Q: What does PET-OMat-S (machine-learned potential) give for L12 YAl3 (Pm-3m)?
A: The incompressibility is 72 GPa.

Task: estimate the PBE result for orthorhombic ordered InP0.75Sb0.25 (Amm2).
Answer: incompressibility 51 GPa

Task: estimate the SevenNet-l3i5 (machine-learned potential) result for orthorhombic Ru3Rh2NiAl6 (Immm).
Answer: incompressibility 206 GPa

Q: What does rigid-ion Morse (force field) give for trigonal Li2CaSiO4 (P3_121)?
A: The incompressibility is 97 GPa.